First-principles data

## bulk GaSb (F-43m) in which O substitutes for 6.25% of the Sb (N_O = 1.1×10²¹ cm⁻³), dopants neutral and periodically arranged, cell fixed at undoped r2SCAN+rVV10, Wyckoff site symmetry 3m, no SOC
r2SCAN meta-GGA results
remark: not checked against measurements; another form is close in energy, and other methods may prefer it; its carriers are neither clearly free nor bound
theoretical mean energy of the impurity band in the gap (above the valence band edge): 0.55 eV
theoretical bottom of the impurity band in the gap (above the valence band edge): 0.01 eV
theoretical top of the impurity band in the gap (above the valence band edge): 0.80 eV
filling of the impurity band in the gap: 50 %
share on O of the impurity band in the gap: 5 %
share on O's neighbors of the impurity band in the gap: 28 %

## monoclinic β polymorph of Ga2O3 (C2/m) with Ga-site Bi doping (site fraction 8.33%, dopant density 3.2×10²¹/cm³), periodically repeated neutral dopants, site with 6 O neighbors, r2SCAN lattice constants of the pristine host, no SOC
r2SCAN meta-GGA results
remark: not checked against measurements
theoretical mean energy of the impurity band in the gap (above the valence band edge): 1.33 eV
theoretical bottom of the impurity band in the gap (above the valence band edge): 0.87 eV
theoretical top of the impurity band in the gap (above the valence band edge): 1.48 eV
filling of the impurity band in the gap: 100 %
share on Bi of the impurity band in the gap: 27 %
share on Bi's neighbors of the impurity band in the gap: 60 %